DFT results

At the Boltzmann equation in r²SCAN+rVV10, with Cd's mass set to 200.6 level, cubic MgCd<sub>3</sub>Se<sub>4</sub> [P-43m] (temperature: 300, mass of: Cd, mass: 200.6) shows a mean lattice thermal conductivity at 300 K by the Boltzmann equation in r2SCAN, with one element's mass changed of 4.01 W/(m K), a lattice thermal conductivity in its best direction at 300 K by the Boltzmann equation in r2SCAN, with one element's mass changed of 4.01 W/(m K), a lattice thermal conductivity in its worst direction at 300 K by the Boltzmann equation in r2SCAN, with one element's mass changed of 4.01 W/(m K), a ratio of the best direction's lattice thermal conductivity to the worst's at 300 K by the Boltzmann equation in r2SCAN, with one element's mass changed of 1.00, a mean lattice thermal conductivity with one isotope of each element at 300 K by the Boltzmann equation in r2SCAN, with one element's mass changed of 4.09 W/(m K) and a mean width of the phonons, as a share of their frequency, at 300 K by the Boltzmann equation in r2SCAN, with one element's mass changed of 2.20 %. According to Boltzmann equation in r²SCAN, with Ba's mass set to 24, BaNiO3 (barium nickelate) [#185] (temperature: 300, grain: 20, mass of: Ba, mass: 24.0) has a mean lattice thermal conductivity at 300 K by the Boltzmann equation in r2SCAN, with one element's mass changed of 12.17 W/(m K), a lattice thermal conductivity in its best direction at 300 K by the Boltzmann equation in r2SCAN, with one element's mass changed of 28.26 W/(m K), a lattice thermal conductivity in its worst direction at 300 K by the Boltzmann equation in r2SCAN, with one element's mass changed of 4.12 W/(m K), a ratio of the best direction's lattice thermal conductivity to the worst's at 300 K by the Boltzmann equation in r2SCAN, with one element's mass changed of 6.86, a mean lattice thermal conductivity with one isotope of each element at 300 K by the Boltzmann equation in r2SCAN, with one element's mass changed of 12.56 W/(m K) and a mean width of the phonons, as a share of their frequency, at 300 K by the Boltzmann equation in r2SCAN, with one element's mass changed of 1.49 %. According to Boltzmann equation in r²SCAN, with Te's mass set to 27, rhombohedral Mg<sub>3</sub>TeO<sub>6</sub> [R-3] (temperature: 300, mass of: Te, mass: 27.0) has a mean lattice thermal conductivity at 300 K by the Boltzmann equation in r2SCAN, with one element's mass changed of 9.23 W/(m K), a lattice thermal conductivity in its best direction at 300 K by the Boltzmann equation in r2SCAN, with one element's mass changed of 9.23 W/(m K), a lattice thermal conductivity in its worst direction at 300 K by the Boltzmann equation in r2SCAN, with one element's mass changed of 9.23 W/(m K), a ratio of the best direction's lattice thermal conductivity to the worst's at 300 K by the Boltzmann equation in r2SCAN, with one element's mass changed of 1.00, a mean lattice thermal conductivity with one isotope of each element at 300 K by the Boltzmann equation in r2SCAN, with one element's mass changed of 9.32 W/(m K) and a mean width of the phonons, as a share of their frequency, at 300 K by the Boltzmann equation in r2SCAN, with one element's mass changed of 1.56 %. According to Boltzmann equation in r²SCAN, with Ni's mass set to 28, half-Heusler LuNiSb [F-43m] (temperature: 300, mass of: Ni, mass: 28.0) has a mean lattice thermal conductivity at 300 K by the Boltzmann equation in r2SCAN, with one element's mass changed of 18.91 W/(m K), a lattice thermal conductivity in its best direction at 300 K by the Boltzmann equation in r2SCAN, with one element's mass changed of 18.91 W/(m K), a lattice thermal conductivity in its worst direction at 300 K by the Boltzmann equation in r2SCAN, with one element's mass changed of 18.91 W/(m K), a ratio of the best direction's lattice thermal conductivity to the worst's at 300 K by the Boltzmann equation in r2SCAN, with one element's mass changed of 1.00, a mean lattice thermal conductivity with one isotope of each element at 300 K by the Boltzmann equation in r2SCAN, with one element's mass changed of 19.04 W/(m K) and a mean width of the phonons, as a share of their frequency, at 300 K by the Boltzmann equation in r2SCAN, with one element's mass changed of 0.64 %. At the Boltzmann equation in r²SCAN, with Al's mass set to 92.9 level, AlTaO4 [C2/m] (temperature: 300, mass of: Al, mass: 92.9) shows a mean lattice thermal conductivity at 300 K by the Boltzmann equation in r2SCAN, with one element's mass changed of 14.78 W/(m K), a lattice thermal conductivity in its best direction at 300 K by the Boltzmann equation in r2SCAN, with one element's mass changed of 17.72 W/(m K), a lattice thermal conductivity in its worst direction at 300 K by the Boltzmann equation in r2SCAN, with one element's mass changed of 12.73 W/(m K), a ratio of the best direction's lattice thermal conductivity to the worst's at 300 K by the Boltzmann equation in r2SCAN, with one element's mass changed of 1.39, a mean lattice thermal conductivity with one isotope of each element at 300 K by the Boltzmann equation in r2SCAN, with one element's mass changed of 14.78 W/(m K) and a mean width of the phonons, as a share of their frequency, at 300 K by the Boltzmann equation in r2SCAN, with one element's mass changed of 1.40 %. At the Boltzmann equation in r²SCAN+rVV10, with Cl's mass set to 126.9 level, tetragonal LaBi<sub>2</sub>O<sub>4</sub>Cl [P4/mmm] (temperature: 300, mass of: Cl, mass: 126.9) shows a mean lattice thermal conductivity at 300 K by the Boltzmann equation in r2SCAN, with one element's mass changed of 5.48 W/(m K), a lattice thermal conductivity in its best direction at 300 K by the Boltzmann equation in r2SCAN, with one element's mass changed of 7.38 W/(m K), a lattice thermal conductivity in its worst direction at 300 K by the Boltzmann equation in r2SCAN, with one element's mass changed of 1.66 W/(m K), a ratio of the best direction's lattice thermal conductivity to the worst's at 300 K by the Boltzmann equation in r2SCAN, with one element's mass changed of 4.45, a mean lattice thermal conductivity with one isotope of each element at 300 K by the Boltzmann equation in r2SCAN, with one element's mass changed of 5.50 W/(m K) and a mean width of the phonons, as a share of their frequency, at 300 K by the Boltzmann equation in r2SCAN, with one element's mass changed of 3.01 %. At the Boltzmann equation in r²SCAN, with Ra's mass set to 137.3 level, trigonal Ra<sub>5</sub>Nb<sub>4</sub>O<sub>15</sub> [P-3m1] (temperature: 300, mass of: Ra, mass: 137.3) shows a mean lattice thermal conductivity at 300 K by the Boltzmann equation in r2SCAN, with one element's mass changed of 1.42 W/(m K), a lattice thermal conductivity in its best direction at 300 K by the Boltzmann equation in r2SCAN, with one element's mass changed of 1.55 W/(m K), a lattice thermal conductivity in its worst direction at 300 K by the Boltzmann equation in r2SCAN, with one element's mass changed of 1.16 W/(m K), a ratio of the best direction's lattice thermal conductivity to the worst's at 300 K by the Boltzmann equation in r2SCAN, with one element's mass changed of 1.34, a mean lattice thermal conductivity with one isotope of each element at 300 K by the Boltzmann equation in r2SCAN, with one element's mass changed of 1.42 W/(m K) and a mean width of the phonons, as a share of their frequency, at 300 K by the Boltzmann equation in r2SCAN, with one element's mass changed of 5.95 %. According to Boltzmann equation in r²SCAN, with Zn's mass set to 200.6, rhombohedral Cd<sub>4</sub>ZnS<sub>5</sub> [R3m] (temperature: 300, mass of: Zn, mass: 200.6) has a mean lattice thermal conductivity at 300 K by the Boltzmann equation in r2SCAN, with one element's mass changed of 6.12 W/(m K), a lattice thermal conductivity in its best direction at 300 K by the Boltzmann equation in r2SCAN, with one element's mass changed of 6.47 W/(m K), a lattice thermal conductivity in its worst direction at 300 K by the Boltzmann equation in r2SCAN, with one element's mass changed of 5.42 W/(m K), a ratio of the best direction's lattice thermal conductivity to the worst's at 300 K by the Boltzmann equation in r2SCAN, with one element's mass changed of 1.19, a mean lattice thermal conductivity with one isotope of each element at 300 K by the Boltzmann equation in r2SCAN, with one element's mass changed of 6.36 W/(m K) and a mean width of the phonons, as a share of their frequency, at 300 K by the Boltzmann equation in r2SCAN, with one element's mass changed of 1.29 %. According to Boltzmann equation in r²SCAN, with Zn's mass set to 24.3, cubic ZnTe [F-43m] (temperature: 300, mass of: Zn, mass: 24.3) has a mean lattice thermal conductivity at 300 K by the Boltzmann equation in r2SCAN, with one element's mass changed of 28.64 W/(m K), a lattice thermal conductivity in its best direction at 300 K by the Boltzmann equation in r2SCAN, with one element's mass changed of 28.64 W/(m K), a lattice thermal conductivity in its worst direction at 300 K by the Boltzmann equation in r2SCAN, with one element's mass changed of 28.64 W/(m K), a ratio of the best direction's lattice thermal conductivity to the worst's at 300 K by the Boltzmann equation in r2SCAN, with one element's mass changed of 1.00, a mean lattice thermal conductivity with one isotope of each element at 300 K by the Boltzmann equation in r2SCAN, with one element's mass changed of 31.83 W/(m K) and a mean width of the phonons, as a share of their frequency, at 300 K by the Boltzmann equation in r2SCAN, with one element's mass changed of 0.60 %. According to Boltzmann equation in r²SCAN+rVV10, with Hg's mass set to 132, tetragonal CuHg<sub>2</sub>AlTe<sub>4</sub> [I-4] (temperature: 300, mass of: Hg, mass: 132.0) has a mean lattice thermal conductivity at 300 K by the Boltzmann equation in r2SCAN, with one element's mass changed of 1.43 W/(m K), a lattice thermal conductivity in its best direction at 300 K by the Boltzmann equation in r2SCAN, with one element's mass changed of 1.47 W/(m K), a lattice thermal conductivity in its worst direction at 300 K by the Boltzmann equation in r2SCAN, with one element's mass changed of 1.41 W/(m K), a ratio of the best direction's lattice thermal conductivity to the worst's at 300 K by the Boltzmann equation in r2SCAN, with one element's mass changed of 1.04, a mean lattice thermal conductivity with one isotope of each element at 300 K by the Boltzmann equation in r2SCAN, with one element's mass changed of 1.43 W/(m K) and a mean width of the phonons, as a share of their frequency, at 300 K by the Boltzmann equation in r2SCAN, with one element's mass changed of 3.93 %. At the Boltzmann equation in r²SCAN, with In's mass set to 45 level, tetragonal ScInS<sub>3</sub> [I4<sub>1</sub>/amd] (temperature: 300, grain: 50, mass of: In, mass: 45.0) shows a mean lattice thermal conductivity at 300 K by the Boltzmann equation in r2SCAN, with one element's mass changed of 4.35 W/(m K), a lattice thermal conductivity in its best direction at 300 K by the Boltzmann equation in r2SCAN, with one element's mass changed of 4.52 W/(m K), a lattice thermal conductivity in its worst direction at 300 K by the Boltzmann equation in r2SCAN, with one element's mass changed of 4.00 W/(m K), a ratio of the best direction's lattice thermal conductivity to the worst's at 300 K by the Boltzmann equation in r2SCAN, with one element's mass changed of 1.13, a mean lattice thermal conductivity with one isotope of each element at 300 K by the Boltzmann equation in r2SCAN, with one element's mass changed of 4.36 W/(m K) and a mean width of the phonons, as a share of their frequency, at 300 K by the Boltzmann equation in r2SCAN, with one element's mass changed of 1.96 %. According to Boltzmann equation in r²SCAN, with S's mass set to 79, tetragonal Al<sub>2</sub>SiS [I-42d] (temperature: 300, mass of: S, mass: 79.0) has a mean lattice thermal conductivity at 300 K by the Boltzmann equation in r2SCAN, with one element's mass changed of 19.83 W/(m K), a lattice thermal conductivity in its best direction at 300 K by the Boltzmann equation in r2SCAN, with one element's mass changed of 20.25 W/(m K), a lattice thermal conductivity in its worst direction at 300 K by the Boltzmann equation in r2SCAN, with one element's mass changed of 19.01 W/(m K), a ratio of the best direction's lattice thermal conductivity to the worst's at 300 K by the Boltzmann equation in r2SCAN, with one element's mass changed of 1.07, a mean lattice thermal conductivity with one isotope of each element at 300 K by the Boltzmann equation in r2SCAN, with one element's mass changed of 20.19 W/(m K) and a mean width of the phonons, as a share of their frequency, at 300 K by the Boltzmann equation in r2SCAN, with one element's mass changed of 0.85 %.